Li3CoFeS4 [Cm] was studied in r2SCAN, where its largest atomic magnetic moment equals 3.52 μ_B, its saturation magnetic polarisation Js equals 0.00 T and its energy advantage of parallel spin alignment over the best alternative arrangement equals -166 meV per magnetic atom.

Within r2SCAN, Ru2TaIn [Fm-3m] is found to have a magnetization M of 0.00 μB per atom.